MoSe2, sheet | HSE06@PBE | calculated Eg (direct): 2.081 eV